{"compound": "W(110)/amorphous HfO2/W(110) with an excess of 6.2 O atoms nm⁻²", "system": "Hf atom (bonded to 6 O at 2.01 to 2.16 Å; 3.4 Å into the amorphous HfO2 from the electrode's outer plane) in a stack", "method": "LAK ΔSCF on r²SCAN geometries", "remark": "atoms' shifts narrowly missed their lab check; one small model of the interface; the stack has a lower, rebuilt form; a final state screened by an electron from the metal, up to 1 eV under the poorly screened one; the oxide's binding energies are probably too high", "difference of the Hf 4f binding energy from that of gaseous HfF4 (the solid's counted from the Fermi level, and the gas's from the vacuum level) [eV]": -8.16}
{"compound": "m-HfO2(001) between two TaC(001) contacts", "system": "Hf atom (bonded to 5 O at 2.06 to 2.45 Å and 1 C at 2.20 Å; 2.3 Å into the monoclinic HfO2(001) from the electrode's outer plane) in a stack", "method": "PBEsol ΔSCF on r²SCAN geometries", "remark": "atoms' shifts narrowly missed their lab check; one small model of the interface; a final state screened by an electron from the metal, up to 1 eV under the poorly screened one; the oxide's binding energies are probably too high", "difference of the Hf 4f binding energy from that of gaseous HfF4 (the solid's counted from the Fermi level, and the gas's from the vacuum level) [eV]": -8.81}
{"compound": "orthorhombic Hf0.5Zr0.5O2 film between (001)-oriented tungsten electrodes, with 6.0 extra oxygen atoms per square nanometer", "system": "mean line of the regular Hf atoms 3 to 5.5 Å from the metal in the orthorhombic Hf0.5Zr0.5O2 in a stack", "method": "LAK ΔSCF on r²SCAN geometries", "remark": "one small model of the interface; the stack has a lower, rebuilt form; the oxide's binding energies are probably too high", "difference of the Hf 4f binding energy from that of gaseous HfF4 (the solid's counted from the Fermi level, and the gas's from the vacuum level) [eV]": -8.33}
{"compound": "monoclinic HfO2(010) between Mo(110) electrodes", "system": "Hf atom (bonded to 5 O at 2.05 to 2.30 Å and 2 Mo at 3.13 to 3.42 Å; 2.8 Å into the monoclinic HfO2(010) from the electrode's outer plane) in a stack", "method": "r²SCAN ΔSCF", "remark": "atoms' shifts narrowly missed their lab check; one small model of the interface; a final state screened by an electron from the metal, up to 1 eV under the poorly screened one; the oxide's binding energies are probably too high", "difference of the Hf 4f binding energy from that of gaseous HfF4 (the solid's counted from the Fermi level, and the gas's from the vacuum level) [eV]": -9.13}
{"compound": "amorphous HfO2 film with TiN(001) top and bottom electrodes", "system": "Hf atom (bonded to 7 O at 2.05 to 2.81 Å and 1 N at 2.82 Å; bonded to the added O; 2.8 Å into the amorphous HfO2 from the electrode's outer plane) at interstitial O (1.7 Å into the amorphous HfO2 from the electrode's outer plane) in a stack", "method": "LAK ΔSCF on r²SCAN geometries", "remark": "atoms' shifts narrowly missed their lab check; one small model of the interface; the stack has a lower, rebuilt form; includes a wider rearrangement of the stack; atoms move off their sites; a final state screened by an electron from the metal, up to 1 eV under the poorly screened one; the oxide's binding energies are probably too high", "difference of the Hf 4f binding energy from that of gaseous HfF4 (the solid's counted from the Fermi level, and the gas's from the vacuum level) [eV]": -7.82}
{"compound": "m-HfO2(001) between two TaN(001) contacts", "system": "Hf atom (bonded to 4 O at 1.96 to 2.29 Å and 1 Ta at 3.16 Å; 3.0 Å into the monoclinic HfO2(001) from the electrode's outer plane) in a stack", "method": "PBEsol ΔSCF on r²SCAN geometries", "remark": "atoms' shifts narrowly missed their lab check; one small model of the interface; the stack has a lower, rebuilt form; a final state screened by an electron from the metal, up to 1 eV under the poorly screened one; the oxide's binding energies are probably too high", "difference of the Hf 4f binding energy from that of gaseous HfF4 (the solid's counted from the Fermi level, and the gas's from the vacuum level) [eV]": -8.45}
{"compound": "Pt/a-HfO2/Pt junction with (111)-oriented electrodes", "system": "Hf atom (bonded to 5 O at 2.02 to 2.19 Å and 2 Pt at 2.63 to 3.39 Å; 2.3 Å into the amorphous HfO2 from the electrode's outer plane) in a stack", "method": "PBEsol ΔSCF on r²SCAN geometries", "remark": "atoms' shifts narrowly missed their lab check; one small model of the interface; the stack has a lower, rebuilt form; the oxide's binding energies are probably too high", "difference of the Hf 4f binding energy from that of gaseous HfF4 (the solid's counted from the Fermi level, and the gas's from the vacuum level) [eV]": -9.71}
{"compound": "amorphous HfO2 film with Ti3AlC(001) top and bottom electrodes", "system": "Hf atom (bonded to 5 O at 2.05 to 2.32 Å, 1 Al at 2.76 Å and 1 Ti at 2.84 Å; 1.8 Å into the amorphous HfO2 from the electrode's outer plane) in a stack", "method": "LAK ΔSCF on r²SCAN geometries", "remark": "atoms' shifts narrowly missed their lab check; one small model of the interface; the stack's own moments are left out; a final state screened by an electron from the metal, up to 1 eV under the poorly screened one; the oxide's binding energies are probably too high", "difference of the Hf 4f binding energy from that of gaseous HfF4 (the solid's counted from the Fermi level, and the gas's from the vacuum level) [eV]": -9.97}